Simulation summary

Q: What does PBEsol give for trigonal Zn4Cd2S5Se (P3m1)?
A: The unit-cell edge length a is 3.899 angstrom and the cell parameter along the c axis is 19.48 angstrom.

Task: estimate the PBE result for Si substituting for N in ScAlN2 (R-3m) (25% Si).
Answer: unit-cell edge length a 3.059 angstrom, cell parameter along the c axis 17.30 angstrom, average distance from the dopant site to its 6 nearest neighbors 2.753 angstrom and change in cell volume per atom 16.79 %

Task: estimate the PBE result for a scandium substitutional on titanium in tetragonal Al6TaTi (P4/mmm) (+1% (001) epitaxial strain, dopant fraction 1/4).
Answer: unit-cell edge length a 3.887 angstrom, cell parameter along the c axis 8.641 angstrom, average distance from the dopant site to its 12 nearest neighbors 2.884 angstrom and change in cell volume per atom 0.708 %

Task: estimate the PBE result for trigonal ordered HgSe0.5Te0.5 (P3m1).
Answer: unit-cell edge length a 4.571 angstrom, cell parameter along the c axis 7.488 angstrom, density ρ 7.447 g/cc, mean nearest-neighbour (NN) spacing 2.761 angstrom and minimum distance between any two atoms 2.716 angstrom